Simulation summary

Q: What does r2SCAN give for hexagonal ZnO (P63mc, no. 186) (WZ, isotropic in-plane tensile strain in (11-20), out-of-plane σzz = 0)?
A: The in-plane normal stress (along [0001], at the highest stress, positive in tension) is 24.6 GPa, the in-plane normal stress (perpendicular to [0001] in the plane, at the highest stress, positive in tension) is 25.4 GPa, the shortest Zn-O distance (among the unstrained crystal's neighbours, at the highest stress) is 2.03 Å and the longest Zn-O distance (among the unstrained crystal's neighbours, at the highest stress) is 2.24 Å.